the reaction ScBr3* + Si* → ScBr2* + SiBr* on Sc/Si-terminated ScSi(010) (axes c < a < b) was studied in rev-vdW-DF2, where its breaking Sc-Br bond distance at the TS equals 3.93 Å, its Br-Si bond length in the transition state (forming bond) equals 2.83 Å, its magnitude of the TS imaginary frequency with the slab atoms held fixed equals 25 cm⁻¹, its q$_{Bader}$(ads) at the TS equals -1.35 e and its ΔZPE‡ (forward) equals -0.02 eV.